## monoclinic GaNO$_6$Zn$_2$ (No. 8)
r2SCAN+rVV10 results
E$_f$: -1.26 eV/atom

## monoclinic Al$_2$Ga$_2$Mn$_2$SeTe$_7$ (No. 6)
r2SCAN+rVV10 results
E$_f$: -0.51 eV/atom

## trigonal HfNi$_2$S$_6$Zr (No. 164)
r2SCAN+rVV10 results
E$_f$: -1.25 eV/atom

## orthorhombic RhTaZn (No. 65)
DFT (r2SCAN) results
E$_f$: -0.41 eV/atom